Compound, Symmetry, System, Functional, Shear modulus μ [GPa], Young's modulus [GPa]
Ag3AuGa4Te8, Pc, -, r2SCAN+rVV10, 18, 49
FeAuO2, P63/mmc, -, r2SCAN+U, 52, 140
ZnTiO3, Ima2, -, r²SCAN, 57, 152
tetragonal Sc4TiN4, I4/m, -, r²SCAN, 124, 301
Ta2Fe2SnTe, P-4m2, -, r2SCAN+rVV10, 96, 247
cubic MgGa2S4, Fd-3m, -, r2SCAN+rVV10, 32, 85
trigonal Be2PoTe, P3m1, -, r2SCAN+rVV10, 38, 94
NaTaW2Si6N12, P63/mcm, -, r²SCAN, 70, 175
cubic FeThTe, F-43m, NSP calculation, r²SCAN, 30.5, 84.2
Bi2MnO4, P4/ncc, -, r2SCAN+U, 15, 39
orthorhombic MnNiAl2, Pmma, -, r²SCAN, 67, 168
cubic LiMg6AlO8, Fm-3m, -, r2SCAN+rVV10, 134, 317
chalcopyrite CuAlTe2, -, -, r²SCAN, 27.2, 70.3
hexagonal Sc2Ru3Si, P6_3/mmc, -, r²SCAN, 60, 163
orthorhombic ScCoB2, Cmcm, -, PBEsol, 152, 371
PbThMo10Re2Se6S10, P-1, -, r²SCAN, 48, 123